Calculated properties

compound & space group & theory & calculated bandgap energy [eV] \\
\hline
LiCdInSe$_3$ & P1 & TPSSh & 1.87 \\